Computed values

compound; space group; system; method; result
hafnium cobalt germanide (Hf₄Co₇Ge₆); Im3̄m; neutral Hf-on-Co antisite (6-fold site), 34 atoms/cell; DFT-PBEsol; "average outward displacement of the defect's nearest neighbors 0.105 angstrom; maximum host-atom displacement 0.105 angstrom"
SrTiO3; Pm; Bi substituting for Ti, 1 in 6; DFT-PBEsol; "M_tot per cell 0.984 Bohr magnetons; largest atomic spin magnetic moment 0.136 Bohr magnetons"